{"formula": "InAu2AsTe4", "sg": "P1", "xc": "sX-LDA", "calculated Eg (direct) [eV]": 0.745}
{"formula": "zinc aluminate spinel", "sg": "Fd-3m, #227", "xc": "DD-r2SCANH", "calculated energy gap [eV]": 7.77}
{"formula": "trigonal Pb2SnS2Te", "sg": "P-3m1, #164", "case": "uniaxial strain ∥ [0001]: -1.2%", "xc": "DFT-HSE06", "average lateral strain [%]": 0.402}
{"formula": "tetragonal In4GeS3", "sg": "I4/mmm, #139", "case": "uniaxial strain ∥ [100]: +2%", "xc": "r2SCAN-L", "D(E) averaged from about 0.2 eV below to about 0.2 eV above EF [states/eV per atom]": 0.259}